First-principles data

* orthorhombic vanadium(IV) fluoride (Pmna): r²SCAN+U+rVV10 volumetric mass density 3.48 g/cm^3, E_hull (compound itself excluded from the hull) 10 meV per atom [experiment: VF4 (hexagonal): density 3150 kg/m³]
* monoclinic Ca₂AlVO₅ (Cm): r²SCAN+U maximum atomic magnetic moment μ_max 1.45 μ_B, saturation magnetisation μ_0M_s 0.00 T, energy of the lowest non-ferromagnetic order relative to the ferromagnetic state -10 meV per magnetic atom
* orthorhombic LiPbOBr (Pnma), gap: HSE06: the Bethe-Salpeter equation (on r²SCAN's bands, from HSE06's gap) first bright exciton energy (based on the HSE06 gap) 2.93 eV
* Li3MnCrO5 (C2/m): r²SCAN+U enthalpy of formation -2.27 eV per atom
* monoclinic VReO₆ (Pc): r²SCAN+rVV10 enthalpy of formation -1.98 eV per atom
* hexagonal Mn₃Fe₂Si₃ (P6₃/mcm): r²SCAN magnetic moment per atom 1.61 μB per atom
* tetragonal PbMnTc₂O₆ (P4₂mc): r²SCAN+U volumetric mass density 7.82 g/cm^3
* cubic Pd₂InGa (Fm3̄m): r²SCAN cell volume per atom 16.1 Å^3/atom
* rhombohedral Mn₂Br₃Cl₃ (R3): r²SCAN+rVV10 enthalpy of formation -1.15 eV per atom
* orthorhombic MgNiAl₂ (Cmcm): r²SCAN volumetric mass density 3.66 g/cm^3, cohesion energy 3.76 eV per atom, electronic DOS g(EF) 0.329 per eV per atom
* tetragonal Ti₄H₃ (P4̄m2): r²SCAN magnetic moment per atom 0.00 μB per atom
* tetragonal Na₂In₂SnS₆ (I4̄2d): r²SCAN+rVV10 enthalpy of formation -0.88 eV per atom